Compound, Symmetry, Theory, Remark, Formation energy [eV per atom]
ordered AlP0.25As0.5Sb0.25, #115, WC, -, -0.40
AgRhCa, #74, MACE-MPA-0 (machine-learned potential), -, -0.33
ordered In0.25Al0.75As0.25Sb0.75, #160, LDA, -, -0.21
ordered In0.25Ga0.75P0.5As0.5, #160, optB86b-vdW, doubtful: it includes the strain energy of another functional's geometry, -0.28
B4PAsSb2, Pmm2, PET-MAD-S 1.6 (machine-learned potential), -, 0.09
SnAg2H6, #164, RPA@r2SCAN, -, 0.56
Ir3VTi4, #139, OFR2, doubtful: it includes the strain energy of another functional's geometry, -0.79
Ca4GeS5, #79, r²SCAN, -, -2.01
ordered Mg0.125Cd0.875S0.125Se0.875, #156, r2SCAN+SOC, -, -0.85
TiSc4Mg3, #123, GGA-PBEsol, -, 0.00
Ca2BaS3, #164, GGA-PBEsol, -, -2.15
PdRuO2, #166, r2SCAN+rVV10, -, -0.72
Al4NPAs2, #38, GGA-PBEsol, -, -0.48
AuRbF6, #166, LDA, doubtful: it includes the strain energy of another functional's geometry, -1.68
WZrGe2Si2, #12, GGA-PBEsol, -, -0.32
KClF2, #12, GGA-PBEsol, -, -1.73